Within transition-state theory on HSE06-D3(BJ)//r2SCAN+rVV10 with a ωB97M-V cluster correction, the etch step (*O)SiF3 + H2O(g) → *OH + SiF3(OH)(g) (H2O breaking the last Si-O back bond; once the site has reacted with 2 HF) on a-SiO₂ (4.1 F/nm²) (reaction site: Si, initial bonds to F: 1.56, 1.57 and 1.57 Å, to O: 1.60 Å, bond broken: 1.60 Å, cell area: 1.45 nm²) (remark: r2SCAN+rVV10 missed its lab check on barriers; one patch of a glass that a learned potential made; one site of one small amorphous model; the surface is metastable, as it has a lower form) is found to have a common logarithm of the rate in s⁻¹ per empty site for crossing the barrier from the gas at 1 Torr and 25 °C of -10.2, a common logarithm of the rate in s⁻¹ per empty site for crossing the barrier from the gas at 1 Torr and 250 °C of -5.1, a common logarithm of the rate in s⁻¹ per empty site for crossing the barrier from the gas at 1 Torr and 600 °C of -2.3, a log10(k/s⁻¹) for barrier crossing from the adsorbed state at 25 °C of -8.3, a log10(k/s⁻¹) for barrier crossing from the adsorbed state at 250 °C of 0.2 and a log10(k/s⁻¹) for barrier crossing from the adsorbed state at 600 °C of 4.6.

Within transition-state theory on r2SCAN+rVV10, the etch step (*N)3Si(NH2) + HCl(g) → (*N)3SiCl + NH3(g) (HCl replacing NH2) on NH₂/NH-terminated β-Si₃N₄(10-10) (4.5 NH₂/nm², 4.5 NH/nm²) (simulation cell of 1.32 nm²) (remark: this method missed its lab check on barriers; a higher saddle may lie on the way; a lower path may exist; the saddle covers only a later part of the step) is found to have a common logarithm of the rate in s⁻¹ per empty site for crossing the barrier from the gas at 1 Torr and 600 °C of 1.9.

Within transition-state theory on RPBE//r2SCAN+rVV10, the etch step (*Ge)3GeBr + HF(g) → (*Ge)3GeF + HBr(g) (HF replacing Br) on Ge(111), with one Br on each top Ge atom (1.25 nm² cell) (remark: r2SCAN+rVV10 missed its lab check on barriers; a higher saddle may lie on the way) is found to have a log10 of the pseudo-first-order rate constant in s⁻¹ per free site, from the gas at 1 Torr and 25 °C of -24.2, a log10 of the pseudo-first-order rate constant in s⁻¹ per free site, from the gas at 1 Torr and 250 °C of -12.7 and a log10 of the pseudo-first-order rate constant in s⁻¹ per free site, from the gas at 1 Torr and 600 °C of -6.4.

Within transition-state theory on rev-vdW-DF2//r2SCAN+rVV10, the reaction AsH3(g) → AsH2* + H* (dissociative adsorption; AsH2 goes to the Si atom and H to the Ge atom) at the two atoms of one dimer (bare Si and bare Ge) on clean Si0.5Ge0.5(001)-2×1, strained to the lattice of Si (−2.0%) (2.36 nm² cell) (remark: r2SCAN+rVV10 missed its lab check on barriers; one random arrangement of the alloy) is found to have a lg(r/s⁻¹) per free surface site, gas → TS, 1 Torr, 400 °C of 2.6, a lg(r/s⁻¹) per free surface site, gas → TS, 1 Torr, 600 °C of 2.6, a lg(r/s⁻¹) per free surface site, gas → TS, 1 Torr, 800 °C of 2.6, a lg(r/s⁻¹) per free surface site, gas → TS, 1 Torr, 1000 °C of 2.6, a log10(k/s⁻¹) from the adsorbed state at 400 °C of 7.8 and a log10(k/s⁻¹) from the adsorbed state at 600 °C of 8.8.

Within transition-state theory on r2SCAN+rVV10, the reaction GeH3SiH3(g) → GeH2SiH3* + H* (dissociative adsorption) at neighbouring atoms of two dimers in one row (bare Si and bare Si) on otherwise H-passivated Si(001)-2×1 surface (A = 2.36 nm² per surface cell) (remark: this method missed its lab check on barriers) is found to have a lg(r/s⁻¹) per free surface site, gas → TS, 1 Torr, 400 °C of 3.7, a lg(r/s⁻¹) per free surface site, gas → TS, 1 Torr, 600 °C of 3.2, a lg(r/s⁻¹) per free surface site, gas → TS, 1 Torr, 800 °C of 2.9, a lg(r/s⁻¹) per free surface site, gas → TS, 1 Torr, 1000 °C of 2.8, a log10(k/s⁻¹) from the adsorbed state at 400 °C of 12.1 and a log10(k/s⁻¹) from the adsorbed state at 600 °C of 12.1.

Within transition-state theory on r2SCAN+rVV10, the reaction N-H* + ZnEt2 → N-ZnEt* + C2H6 (first ligand exchange) on aminated monoclinic HfO2(001), with 3.8 bridging NH2 and 3.8 bridging OH per nm² (in-plane supercell area of 1.06 nm²) (remark: this method missed its lab check on barriers) is found to have a log_10 r for barrier crossing from the gas phase (r in s⁻¹ per unoccupied site, p = 1 Torr, T = 200 °C) of -1.6, a log_10 r for barrier crossing from the gas phase (r in s⁻¹ per unoccupied site, p = 1 Torr, T = 300 °C) of -1.1, a log_10 r for barrier crossing from the gas phase (r in s⁻¹ per unoccupied site, p = 1 Torr, T = 400 °C) of -0.8, a log10(k/s⁻¹) from the adsorbed state at 100 °C of -4.4, a log10(k/s⁻¹) from the adsorbed state at 200 °C of -0.6 and a log10(k/s⁻¹) from the adsorbed state at 300 °C of 1.9.

Within transition-state theory on RPBE//r2SCAN+rVV10, the ligand transfer F* + Zn(CH3)2 → CH3* + ZnF(CH3), which hands CH3 to the added Al atom (originally bonded to 5 F) on α-AlF₃(01-12) with an added AlF₃ monomer (surface area of 1.92 nm² per cell) (remark: r2SCAN+rVV10 missed its lab check on barriers) is found to have a log10 of the pseudo-first-order rate constant in s⁻¹ per free site, from the gas at 1 Torr and 150 °C of -10.0, a log10 of the pseudo-first-order rate constant in s⁻¹ per free site, from the gas at 1 Torr and 250 °C of -7.8 and a log10 of the pseudo-first-order rate constant in s⁻¹ per free site, from the gas at 1 Torr and 350 °C of -6.2.